Computed values

r2SCAN+rVV10 with HSE06 band edges run on CdS(110) [F4̄3m]/MoSe₂(0001) [P6₃/mmc] heterojunction finished: band offset VBM(CdS) − VBM(MoSe₂) = -1.05 eV, band offset CBM(CdS) − CBM(MoSe₂) = -0.344 eV
r2SCAN+rVV10 with HSE06 band edges run on AlInP₂(100) [P4̄m2] [zincblende (110)]/InP(100) [F4̄3m] heterojunction, fit 2 finished: band offset VBM(AlInP₂) − VBM(InP) = -0.0830 eV, band offset CBM(AlInP₂) − CBM(InP) = 0.722 eV
r2SCAN+rVV10 with HSE06 band edges run on P41212 TeO2(110) on P63/mmc TlInS2(0001) finished: band offset VBM(TeO₂) − VBM(TlInS₂) = -2.13 eV, band offset CBM(TeO₂) − CBM(TlInS₂) = 1.22 eV
r2SCAN+rVV10 with HSE06 band edges run on R-3c AlF3(10-14) on P21/c La2SiO5(100), fit 2 finished: band offset VBM(AlF₃) − VBM(La₂SiO₅) = -4.97 eV, band offset CBM(AlF₃) − CBM(La₂SiO₅) = -0.464 eV